Formula & Symmetry & System & Theory & Substitution energy [eV] \\
\hline
tetragonal AgTi₂ & #139 & arsenic incorporated on the titanium sublattice, sublattice concentration 1/18 & DFT-PBEsol & -1.07 \\
monoclinic Zr₄MgSe₈ & #12 & sulfur incorporated on the selenium sublattice (site 1 of 3), sublattice concentration 1/16 & DFT-PBEsol & -0.38 \\